Calculated properties

DFT (r2SCAN) predicts that O substituting for C (next to 2 Nb and 3 Ta) in Ta2NbC3 (P-6m2) (1 in 18) has a density of states within about 0.4 eV of the Fermi level of 0.427 states/eV per atom.

PW91 predicts that hP12-tungsten diboride (P63/mmc, hexagonal) has a density of states within about 0.4 eV of the Fermi level of 0.282 states/eV per atom.

DFT (PBE) predicts that AuCuSn2 (P-6m2) (remark: doubtful) has a density of states within about 0.4 eV of the Fermi level of 0.338 states/eV per atom.

DFT (PBEsol) predicts that CoCuAl4 (P4/mmm) has a density of states within about 0.4 eV of the Fermi level of 0.523 states/eV per atom.

SCAN predicts that trinickel tetrasulfide (Ni3S4) (Fd-3m, cubic) has a density of states within about 0.4 eV of the Fermi level of 0.533 states/eV per atom.

optB88-vdW gives Si4CGe3 (Amm2, orthorhombic) a density of states within about 0.4 eV of the Fermi level of 0.133 states/eV per atom.

DFT (r2SCAN) gives Mn2SmSi2 (I4/mmm, tetragonal) (under -3% of biaxial strain in the (001) plane (on the ordered crystal's own axes)) (remark: doubtful) a density of states within about 0.4 eV of the Fermi level of 1.038 states/eV per atom and a spin polarisation near the Fermi level of 33.78 %.

DFT (PBE) gives a neutral Co vacancy in MnCo2Ge (Fm-3m) (32-atom cell) a density of states within about 0.4 eV of the Fermi level of 0.442 states/eV per atom, a spin polarisation near the Fermi level of 63.57 %, a net spin moment of the cell of 37.06 μB and a largest spin moment on one atom of 3.151 μB.

DFT (LDA) predicts that Pt2Ge (P31m, trigonal) has a density of states within about 0.4 eV of the Fermi level of 0.225 states/eV per atom.

r2SCAN+rVV10 gives an indium-on-magnesium substitution (next to 10 Mg and 2 Sb) in CuMg6Sb (Amm2, orthorhombic) (8.33% In) a density of states within about 0.4 eV of the Fermi level of 0.308 states/eV per atom.

WC gives MoW2Nb (Pmmm, orthorhombic) a density of states within about 0.4 eV of the Fermi level of 0.461 states/eV per atom.

PBE+D3(BJ) gives WNbSe4 (P-6m2, hexagonal) a density of states within about 0.4 eV of the Fermi level of 0.398 states/eV per atom.

PBE+D4 predicts that a selenium-on-arsenic substitution in Mg2AsH (P4/mmm, tetragonal) (1 in 8) has a density of states within about 0.4 eV of the Fermi level of 0.065 states/eV per atom.

r2SCAN+D3(BJ)-ATM predicts that a tungsten-on-sodium substitution in AuNa2 (I4/mcm, tetragonal) (1 in 16) has a density of states within about 0.4 eV of the Fermi level of 0.354 states/eV per atom.

PW91 predicts that TiTa3Si4 (Fmmm, orthorhombic) has a density of states within about 0.4 eV of the Fermi level of 0.447 states/eV per atom.

rev-vdW-DF2 gives a sodium-on-silver substitution (3-fold site) in Pb2Ag5O6 (P-31m, trigonal) (1 in 10) a density of states within about 0.4 eV of the Fermi level of 0.109 states/eV per atom.

DFT (PBE) gives Al substituting for Si (10-fold site) in ZrTiGe2Si2 (C2) (25% Al) a density of states within about 0.4 eV of the Fermi level of 0.448 states/eV per atom.

DFT (LDA) predicts that a neutral arsenic vacancy in CuZrSiAs (P4/nmm, tetragonal) (32-atom cell) has a density of states within about 0.4 eV of the Fermi level of 0.234 states/eV per atom.

DFT (PBE) gives a neutral C vacancy in Hf2InC MAX phase (P63/mmc) (32-atom cell) a density of states within about 0.4 eV of the Fermi level of 0.348 states/eV per atom.

DFT (PBEsol) gives a hafnium-on-titanium substitution (site 1 of 2) in Ru4NbTaTi2 (P4/mmm, tetragonal) (12.5% Hf) a density of states within about 0.4 eV of the Fermi level of 0.791 states/eV per atom.

DFT (PBE) gives SnSi5Ge5C (Pm, monoclinic) a density of states within about 0.4 eV of the Fermi level of 0.132 states/eV per atom and an energy of mixing from SnSi5Ge6 and SnSi5C6 in the Pm structure of 170.9 meV/atom.

DFT (r2SCAN) gives scandium diboride (ScB2) (Cmmm, orthorhombic) a density of states within about 0.4 eV of the Fermi level of 0.265 states/eV per atom.

rev-vdW-DF2 gives neutral nitrogen at an interstitial site in Ti3LiSe6 (P-3m1, trigonal) (30-atom cell) (remark: doubtful) a density of states within about 0.4 eV of the Fermi level of 0.328 states/eV per atom.

DFT (PBE) predicts that In substituting for Au in B2 AuZn (Pm-3m) (6.25% In) has a density of states within about 0.4 eV of the Fermi level of 0.244 states/eV per atom.

PBE+U predicts that VMnO4 (Cmmm, orthorhombic) has a density of states within about 0.4 eV of the Fermi level of 0.230 states/eV per atom, a spin polarisation near the Fermi level of 99.97 % and a largest spin moment on one atom of 3.225 μB.

DFT (PBE) predicts that an antimony-on-silicon substitution in TaTiSi2 (Immm, orthorhombic) (1 in 16) has a density of states within about 0.4 eV of the Fermi level of 0.504 states/eV per atom.

DFT (LDA) gives a neutral native selenium interstitial in WTaS2Se2 (P-6m2, hexagonal) (24-atom cell) a density of states within about 0.4 eV of the Fermi level of 0.155 states/eV per atom.

DFT (PBE) predicts that a neutral Fe vacancy in Pt3Fe (P4/mmm) (32-atom cell) has a density of states within about 0.4 eV of the Fermi level of 0.956 states/eV per atom, a spin polarisation near the Fermi level of -2.33 %, a net spin moment of the cell of 4.348 μB and a largest spin moment on one atom of 3.368 μB.

DFT (PBEsol) predicts that a tungsten-on-tantalum substitution (next to 3 Ag, 3 Cu and 6 Ta) in Cu3AgTa2 (P3m1, trigonal) (25% W) has a density of states within about 0.4 eV of the Fermi level of 0.560 states/eV per atom.

RPBE predicts that rock-salt zirconium(IV) carbide (Fm-3m, cubic) has a density of states within about 0.4 eV of the Fermi level of 0.162 states/eV per atom.

r2SCAN+rVV10 gives Co3Fe2 (I4/mmm, tetragonal) a density of states within about 0.4 eV of the Fermi level of 0.447 states/eV per atom, a spin polarisation near the Fermi level of -40.07 % and a largest spin moment on one atom of 2.956 μB.

DFT (PBEsol) predicts that a neutral Zr vacancy in TiP-type ZrAs (P63/mmc) (32-atom cell) has a density of states within about 0.4 eV of the Fermi level of 0.392 states/eV per atom.